First-principles data

## 4H-SiC/P0.9Hf0.1O2.45 interface
dielectric-dependent PBE0 results
remark: a learned potential made the glass
theoretical insulator band gap: 9.155 eV

## PbSnO3/K0.5Ag0.5NbO3 on K0.5Ag0.5NbO3(001)
a dielectric-dependent hybrid + SOC results
valence-band edge of PbSnO3 above that of K0.5Ag0.5NbO3: 0.199 eV
theoretical Eg(PbSnO3): 3.217 eV
theoretical Eg(K0.5Ag0.5NbO3): 2.731 eV

## cubic MgS (100)/orthorhombic Si2CN4 (100)
r²SCAN+rVV10 with HSE06 band edges results
valence-band edge of MgS above that of Si2CN4: 0.15 eV
conduction-band edge of MgS above that of Si2CN4: -1.78 eV

## orthorhombic Pd3B (001) deposited on orthorhombic Sb2S3 (100)
r²SCAN+rVV10 with HSE06 band edges results
remark: this method failed a lab check: a barrier's change between two metals on one substrate
electron injection barrier: 0.72 eV
hole injection barrier: 1.07 eV

## orthorhombic BaAg2 (011) deposited on cubic CdS (110)
r²SCAN+rVV10 with HSE06 band edges results
remark: this method failed a lab check: a barrier's change between two metals on one substrate
electron injection barrier: 0.35 eV
hole injection barrier: 1.76 eV

## MoSi2 on Si(111), with segregated As
r2SCAN results
interface energy: 1.57 J m⁻²

## film of crystalline Zr3WN4 on ZrO2, with 2 O/nm² at the interface
r2SCAN results
remark: a learned potential made the glass; this method failed its lab check
effective work function: 3.766 eV

## YZn on α-Ga2O3(0001)
r2SCAN results
interface energy: -6.27 J m⁻²

## ZrB2/c-BN (001) interface
r²SCAN with HSE06 band edges results
remark: this method failed its lab check
electron injection barrier: 3.25 eV
hole injection barrier: 2.54 eV

## crystalline TaWN2 on amorphous ZrO2 with 4.5 O/nm² between them
r²SCAN with HSE06 band edges results
remark: a learned potential made the glass; doubtful
hole injection barrier: 3.63 eV

## Pb(001) on N-ended TaN(11−21) (ε-TaN structure)
r²SCAN+rVV10 results
ideal work of separation: 1.13 J m⁻²
metal–substrate work of adhesion Wa (not exceeding 2σ_metal): 0.93 J m⁻²
θc: 0 deg
interfacial distance: 2.03 Å

## film of crystalline Ni3Pt on ZrO2, with 7 O/nm² at the interface
r2SCAN results
remark: a learned potential made the glass; this method failed its lab check
effective work function: 5.732 eV

## hexagonal HfB2 (10-11) deposited on cubic GaSb (110)
r²SCAN+rVV10 with HSE06 band edges results
remark: this method failed a lab check: a barrier's change between two metals on one substrate
electron injection barrier: 0.31 eV
hole injection barrier: 0.30 eV

## BeCu/GaN (0001) interface
r2SCAN results
interface energy: 0.23 J m⁻²

## NaCl-type NdS (100)/cubic BP (100)
r²SCAN+rVV10 results
shortest interfacial contact distance: 2.81 Å

## tetragonal HfSiS (001)/cubic GaP (100)
r²SCAN+rVV10 results
shortest interfacial contact distance: 2.81 Å
interface dipole Δ: -0.42 eV

## film of CoNi on HfO2
r2SCAN results
remark: a learned potential made the glass; this method failed a lab check: effective work function on HfO₂
effective work function: 4.337 eV

## Nb4N5 on β-Ga2O3(001)
r2SCAN results
interface energy: 1.18 J m⁻²

## cubic Ni3Ge (110)/cubic HfO2 (110)
r²SCAN+rVV10 results
remark: this method failed a lab check: work of separation
ideal work of separation: 2.85 J m⁻²

## cubic MgPd (110)/InSe (0001) [P63/mmc]
r²SCAN+rVV10 results
shortest interfacial contact distance: 2.56 Å
interface dipole Δ: -0.39 eV

## orthorhombic OsP2 (101)/cubic TiPtGe (100)
r²SCAN+rVV10 with HSE06 band edges results
valence-band edge of OsP2 above that of TiPtGe: -0.16 eV
conduction-band edge of OsP2 above that of TiPtGe: -0.28 eV

## PbZrxGe1−xO3 (x = 0.25)/KxNa1−xTaO3 (x = 0.5) interface, coherently strained to (001)-oriented K0.5Na0.5TaO3
a dielectric-dependent hybrid + SOC results
remark: this method failed a lab check: barrier for electrons
conduction-band edge of K0.5Na0.5TaO3 above that of PbZr0.25Ge0.75O3: -0.142 eV

## hexagonal Si3N4 (10-10)/rhombohedral Bi2GeTe4 (0001)
r²SCAN+rVV10 results
ideal work of separation: 0.71 J m⁻²
shortest interfacial contact distance: 2.19 Å
interface dipole Δ: 0.70 eV

## Ti (0001)/YF3 (010)
r²SCAN+rVV10 results
interfacial distance: 1.66 Å